Relaxed structures from a DFT study of one Sr atom on free-standing monolayer 1H-MoTe2 with one Mo vacancy

They can include metastable forms and reference structures, such as a clean host or a free molecule. Learned potentials proposed many of the starting structures, and made any amorphous part.

A slab (Mo20SrTe42), relaxed in r2SCAN+rVV10:
63
Lattice="15.928 3.0653 0 -10.6187 12.2614 0 0 0 18" pbc="T T F"
Te -1.778 5.16 6.11
Te 1.777 5.166 6.118
Te 3.539 2.007 6.205
Te 7.057 2.039 6.196
Te -0.019 2.093 6.213
Te 5.299 5.117 6.2
Te 8.83 5.107 6.204
Te 12.372 5.064 6.23
Te -7.069 8.179 6.211
Te -3.546 8.18 6.203
Te 0.004 8.181 6.193
Te 3.56 8.212 6.205
Te 7.076 8.196 6.22
Te 10.624 8.161 6.198
Te -5.256 11.219 6.184
Te -1.748 11.24 6.201
Te 1.772 11.259 6.213
Te -0.06 14.283 6.183
Te 5.314 11.31 6.275
Te -8.854 11.293 6.432
Te 3.57 14.386 6.455
Mo 1.826 3.205 7.948
Mo 12.212 3.01 8.045
Mo 5.294 3.068 7.994
Mo 8.81 3.052 8.001
Mo -1.84 3.223 7.958
Mo -3.517 6.127 7.985
Mo -0.005 6.104 7.966
Mo 7.068 6.136 8.001
Mo 10.598 6.122 8.002
Mo 3.515 6.152 7.984
Mo -5.305 9.202 8.02
Mo -1.768 9.194 7.99
Mo 1.766 9.197 7.997
Mo 5.315 9.222 8.028
Mo 8.878 9.193 8.004
Mo -6.925 12.226 8.028
Mo -3.513 12.25 7.999
Mo -0.003 12.269 8.022
Mo 3.473 12.204 8.08
Mo 7.159 12.192 8.079
Te -0.012 1.943 9.453
Te 3.508 2.048 9.77
Te 7.045 2.041 9.797
Te -1.76 5.147 9.819
Te 1.758 5.143 9.804
Te 5.288 5.118 9.781
Te 8.83 5.106 9.796
Te 12.401 5.11 9.771
Te -3.522 8.161 9.789
Te -0.004 8.151 9.771
Te 3.538 8.18 9.798
Te 7.092 8.175 9.799
Te 10.643 8.161 9.791
Te -5.219 11.218 9.848
Te -1.763 11.219 9.803
Te 1.713 11.187 9.849
Te 5.315 11.255 9.845
Te -7.008 8.116 9.853
Te -8.609 11.135 9.937
Te 3.293 14.21 9.947
Te -0.115 14.279 9.863
Sr 0.007 0.064 11.89

A slab (Mo20SrTe42), relaxed in r2SCAN+rVV10:
63
Lattice="15.928 3.0653 0 -10.6187 12.2614 0 0 0 18" pbc="T T F"
Te -0.051 2.185 6.082
Te 12.342 5.111 6.099
Te -1.798 5.199 6.106
Te 1.772 5.176 6.109
Te -0.034 14.292 6.141
Te 7.052 2.036 6.178
Te 5.284 5.114 6.188
Te 8.812 5.105 6.173
Te -7.07 8.185 6.234
Te -3.555 8.206 6.19
Te -0.001 8.203 6.18
Te 3.552 8.208 6.207
Te 7.071 8.195 6.199
Te 10.612 8.192 6.167
Te -5.311 11.214 6.215
Te -1.767 11.254 6.194
Te 1.778 11.26 6.161
Te 3.506 1.963 6.265
Te 5.347 11.291 6.287
Te 3.588 14.358 6.294
Te -8.992 11.291 6.554
Mo 12.298 3.095 7.936
Mo -1.874 3.168 7.873
Mo 1.724 3.202 7.92
Mo -0.004 6.128 7.949
Mo 10.611 6.127 7.938
Mo 8.834 3.047 7.967
Mo 5.327 3.086 7.988
Mo 3.505 6.138 7.983
Mo 7.059 6.143 7.98
Mo -3.535 6.153 7.967
Mo -5.287 9.188 8.043
Mo -1.773 9.203 7.982
Mo 1.757 9.225 7.985
Mo 5.32 9.196 8.024
Mo 8.871 9.177 7.997
Mo 3.469 12.211 8.037
Mo -3.534 12.266 7.995
Mo 0.024 12.278 7.977
Mo -6.976 12.147 8.1
Mo 7.178 12.176 8.127
Te -0.105 1.872 9.444
Te 3.513 2.075 9.705
Te 8.848 5.109 9.747
Te 12.378 5.127 9.723
Te 3.555 14.337 9.683
Te 7.084 2.053 9.785
Te 10.615 2.051 9.779
Te -1.77 5.109 9.751
Te 1.728 5.133 9.794
Te 5.297 5.133 9.776
Te 10.645 8.143 9.763
Te -3.5 8.157 9.801
Te -0.006 8.169 9.76
Te 3.519 8.178 9.784
Te 7.091 8.164 9.799
Te -1.745 11.25 9.771
Te 1.724 11.229 9.831
Te 5.285 11.226 9.837
Te -6.985 8.074 9.876
Te -5.199 11.205 9.876
Te -8.628 11.038 10.098
Sr 1.504 1.133 11.918

A slab (Mo20SrTe42), relaxed in r2SCAN+rVV10:
63
Lattice="15.928 3.0653 0 -10.6187 12.2614 0 0 0 18" pbc="T T F"
Te -1.771 5.204 6.105
Te -0.116 14.26 6.091
Te 7.033 2.027 6.222
Te 1.743 5.107 6.175
Te 5.271 5.094 6.225
Te 8.814 5.092 6.194
Te 12.37 5.124 6.216
Te -7.027 8.166 6.231
Te -3.533 8.188 6.236
Te 0.024 8.184 6.227
Te 3.551 8.189 6.21
Te 7.093 8.173 6.221
Te 10.633 8.186 6.206
Te -5.287 11.217 6.247
Te -1.764 11.231 6.21
Te 1.752 11.252 6.154
Te 3.465 14.373 6.246
Te 3.513 1.976 6.261
Te 5.376 11.289 6.29
Te -0.098 1.969 6.389
Te -8.876 11.263 6.528
Mo 12.126 2.999 7.943
Mo 8.835 3.035 7.995
Mo 1.809 3.142 8.02
Mo 5.279 3.053 8.027
Mo -1.834 3.306 7.972
Mo -3.497 6.125 8.011
Mo -0.021 6.106 8.002
Mo 3.488 6.142 8.006
Mo 7.065 6.116 8.003
Mo 10.573 6.139 7.981
Mo -1.747 9.2 8.015
Mo 1.793 9.236 8.009
Mo 5.322 9.16 8.019
Mo 8.886 9.188 8.023
Mo -3.508 12.244 8.024
Mo 3.446 12.217 7.984
Mo 0.007 12.29 7.993
Mo -5.284 9.183 8.066
Mo -6.945 12.224 8.116
Mo 7.252 12.196 8.108
Te -0.071 1.925 9.521
Te 3.595 14.501 9.45
Te 12.375 5.108 9.709
Te 7.065 2.044 9.806
Te 3.526 2.057 9.846
Te 1.737 5.127 9.837
Te 5.28 5.114 9.794
Te 8.835 5.091 9.786
Te 7.1 8.144 9.806
Te 10.649 8.147 9.801
Te -3.489 8.158 9.822
Te 0.03 8.177 9.789
Te 3.534 8.168 9.808
Te -1.731 11.237 9.806
Te 5.316 11.218 9.752
Te 1.747 11.271 9.835
Te -1.756 5.162 9.885
Te -6.976 8.09 9.904
Te -5.187 11.212 9.891
Te -0.067 14.282 9.857
Te -8.578 11.148 10.063
Sr 5.102 13.451 11.909

A slab (Mo20SrTe42), relaxed in r2SCAN+rVV10:
63
Lattice="15.928 3.0653 0 -10.6187 12.2614 0 0 0 18" pbc="T T F"
Te -0.002 2.393 7.106
Te 1.806 5.257 7.141
Te -8.558 11.065 7.105
Te -5.196 11.197 7.149
Te 3.246 14.141 7.076
Te 7.02 2.039 7.197
Te 5.302 5.114 7.204
Te 8.842 5.1 7.214
Te 12.43 5.07 7.243
Te -1.783 5.219 7.163
Te -6.984 8.082 7.167
Te 10.646 8.131 7.195
Te -3.527 8.174 7.194
Te -0.011 8.188 7.195
Te 3.566 8.217 7.206
Te 7.091 8.174 7.202
Te -1.775 11.231 7.199
Te 1.693 11.176 7.17
Te 5.316 11.294 7.241
Te -0.125 14.275 7.167
Te 3.454 2.011 7.271
Mo 8.781 3.039 9.001
Mo 12.208 2.975 9.001
Mo 5.276 3.074 9.001
Sr 15.904 3.061 8.998
Mo -1.807 3.264 9.001
Mo 1.75 3.332 9.001
Mo 7.067 6.136 9.001
Mo 10.634 6.106 9.001
Mo -3.542 6.153 9.001
Mo 0.019 6.161 9.001
Mo 3.546 6.171 9.001
Mo 8.895 9.147 9.001
Mo -5.276 9.19 9.001
Mo -1.774 9.195 9.001
Mo 1.747 9.184 9.001
Mo 5.34 9.22 9.001
Mo -6.887 12.138 9.001
Mo 7.244 12.132 9.001
Mo 3.395 12.158 9.001
Mo -3.535 12.25 9.001
Mo -0.029 12.253 9.001
Te 3.454 2.011 10.732
Te 7.02 2.039 10.806
Te 5.302 5.114 10.799
Te 8.842 5.101 10.789
Te 12.431 5.07 10.759
Te -1.783 5.219 10.84
Te -6.984 8.082 10.836
Te 10.646 8.131 10.807
Te -3.527 8.174 10.809
Te -0.011 8.188 10.808
Te 3.566 8.217 10.796
Te 7.091 8.174 10.8
Te -1.775 11.231 10.803
Te 1.693 11.177 10.832
Te 5.316 11.294 10.761
Te -0.124 14.275 10.835
Te -0.002 2.391 10.894
Te 1.806 5.256 10.862
Te -8.56 11.066 10.896
Te -5.197 11.197 10.853
Te 3.248 14.142 10.924
